Calculated properties

compound  space group  case  functional  remark  result
Ti₃Cu₂Al₄(001) slab  C2/m  film thickness 13.5 Å  BEEF-vdW  -  density of states within about 0.2 eV of the Fermi level 0.590 states/eV per atom
Hf2CN  Pmm2  S substituting for N (site 3 of 4), 1 in 8  r2SCAN  -  lattice constant a 4.615 Å; lattice constant b 4.619 Å; lattice constant c 9.235 Å; mean distance from the doped site to its 6 nearest neighbours 2.464 Å; change in volume per atom 2.888 %
AuTlS₂  P4/mbm  Ni substitutional on Au (Ni_Au), site fraction 1/8  r2SCAN+rVV10  -  substitution energy -0.41 eV
MoReSe₄  Cm  ultrathin sheet, 1 ML  rev-vdW-DF2  -  computed band gap 0.00 eV
RaAg2SiSe4  I222  (001) surface, 4.2 Å film  HSE06  -  computed smallest direct gap 3.056 eV
TaMn₄Rh  F-43m  Ni substitutional on Rh (Ni_Rh), site fraction 1/4  AM05  doubtful: the average over energy may be far from the value at the Fermi level itself, and can even change the other way  density of states within about 0.4 eV of the Fermi level 1.339 states/eV per atom
CdZn3S3Se  Cm  (010) surface, 5.9 Å film  N12-SX  -  electron affinity 3.11 eV
TaFe₂Ni₉  P4/mmm  neutral Ni vacancy defect (Vac_Ni) (site 1 of 4), 48 atoms per supercell  PBEsol  -  density of states within about 0.4 eV of the Fermi level 0.780 states/eV per atom; spin polarisation near the Fermi level -43.81 %; net spin moment of the cell 37.92 μB; largest spin moment on one atom 3.010 μB
Fe₈Pt  I4/mmm  -  MEAM (force field)  without LO-TO splitting  highest zone-center phonon frequency 283 cm⁻¹
Fr₄HgAs₂  C2/m  -  PBEsol  doubtful: it relaxed to a cell whose proportions differ from the given one's by over 8%  computed band gap 0.19 eV
TiCoGe₂  P4/nmm  -  r2SCAN+rVV10  -  formation energy -0.39 eV per atom
MgCu₂Se₂  R-3m  -  r2SCAN  -  volume 18.0 Å³ per atom